amorphous HfO2 with 6.7 OH per nm², reaction APTES → C9H22NO3Si* + H* (by N-H scission; APTES = (3-aminopropyl)triethoxysilane), 1.19 nm² cell; r²SCAN+rVV10 (remark: an unconfirmed saddle; one patch of a glass that a learned potential made); partial charge of the reacting Hf atom at the transition state from Bader analysis: 2.71 e; partial charge of the reacting O atom at the transition state from Bader analysis: -1.26 e; partial charge of the reacting N atom at the transition state from Bader analysis: -1.30 e; partial charge of the reacting H atom at the transition state from Bader analysis: 0.60 e